{"compound": "ZnBa2TeO6", "space_group": "Fm-3m", "method": "HSE06", "formation energy [eV per atom]": -2.03}
{"compound": "(0001)-oriented Cu6La2Ca surface", "space_group": "P6/mmm", "method": "r2SCAN", "E_surf [J/m2]": 1.08}
{"compound": "BiTa4", "space_group": "I4/mmm", "method": "r2SCAN+rVV10", "formation energy [eV per atom]": 0.03}
{"compound": "Ba24RhB8O24P7", "space_group": "P-3m1", "method": "r2SCAN", "modulus of elasticity in shear [GPa]": 29, "modulus of elasticity [GPa]": 73}
{"compound": "BiNa3O3", "space_group": "I-43m", "method": "r2SCAN", "volume per atom [A^3/atom]": 15.8}
{"compound": "Lu3Ta12NbO36", "space_group": "Pm", "method": "r2SCAN", "volume per atom [A^3/atom]": 12.2}
{"compound": "ZrPt2", "space_group": "Pnma", "system": "(001) surface", "method": "the study of adsorption in HSE06 (starting from r2SCAN's structures)", "OH adsorption energy (HSE06) [eV]": -1.82}
{"compound": "YNdB2N4", "space_group": "C2", "method": "TASK", "remark": "4f levels left out", "calculated bandgap [eV]": 3.36}
{"compound": "Cu3Mn", "space_group": "Pm-3m", "method": "r2SCAN", "elongation of the Wulff shape": 1, "flatness of the equilibrium crystal shape": 1, "area-averaged γ of the equilibrium crystal shape (ECS) [J/m2]": 1.52, "formation energy E_f of 5 nm NPs [eV per atom]": 0.157, "Wadell sphericity of the Wulff polyhedron": 0.94}
{"compound": "SrB2O4", "space_group": "Pbcn", "method": "HSE06", "calculated direct band gap [eV]": 6.94}
{"compound": "Na3SbO", "space_group": "C2/m", "method": "r2SCAN+rVV10", "volume per atom [A^3/atom]": 23.6}
{"compound": "Th2Ge2AsTe", "space_group": "P4/nmm", "method": "r2SCAN", "modulus of elasticity in shear [GPa]": 42, "modulus of elasticity [GPa]": 109}
{"compound": "olivine-type Mg2SiS4", "space_group": "Pnma", "system": "start: r²SCAN", "method": "GW (G0W0@r2SCAN)", "calculated bandgap [eV]": 4.93}
{"compound": "(201)-oriented alpha-BaTiP2O8 surface", "method": "r2SCAN", "E_surf [J/m2]": 0.76}
{"compound": "(012)-oriented SnGaY2 surface", "space_group": "P21/m", "method": "r2SCAN", "work function φ [eV]": 3.81}
{"compound": "FeSbO4", "space_group": "P-421m", "method": "HSE06", "calculated direct band gap [eV]": 3.53, "crystal density [g/cm³]": 6.08, "energy relative to competing phases [meV per atom]": -73, "measured": "FeSbO4 (rutile, P42/mnm): density 6 g/cm³ (powder)"}
{"compound": "KAgIn2O4", "space_group": "P-3m1", "method": "HSE06", "calculated bandgap [eV]": 2.21}
{"compound": "Ru2ThLa", "space_group": "Pmmn", "method": "r2SCAN", "incompressibility [GPa]": 82}
{"compound": "Hf2BBi", "space_group": "P63/mmc", "method": "r2SCAN+rVV10", "area-averaged γ of the equilibrium crystal shape (ECS) [J/m2]": 1.69, "area fraction of the dominant facet family in the Wulff shape [%]": 30, "flatness of the equilibrium crystal shape": 1.18, "elongation of the Wulff shape": 1, "Wadell sphericity of the Wulff polyhedron": 0.94, "formation energy E_f of 5 nm NPs [eV per atom]": -0.330}
{"compound": "MgSb2S4", "space_group": "C2/m", "method": "HSE06", "calculated direct band gap [eV]": 2.49, "calculated E_gap with SO coupling [eV]": 2.06}
{"compound": "SnNi2Nd2", "space_group": "Immm", "method": "r2SCAN", "modulus of elasticity in shear [GPa]": 26, "modulus of elasticity [GPa]": 71}
{"compound": "(10-11)-oriented Sn3Rh2S3 surface", "space_group": "R-3", "method": "r2SCAN+rVV10", "E_surf [J/m2]": 1.13}
{"compound": "(110)-oriented BiIr2Sb5 surface", "space_group": "C2/m", "method": "r2SCAN", "remark": "on the BiSb2 side of (110), with the saddle 0.01 eV below the gas", "DFT-r2SCAN reaction barrier for H2 dissociation starting from the free molecule and clean surface [eV]": 0}
{"compound": "ThP2", "space_group": "Pnma", "method": "r2SCAN", "crystal density [g/cm³]": 7.39, "E_coh per atom [eV per atom]": 5.48, "DOS at EF [per eV per atom]": 0.11}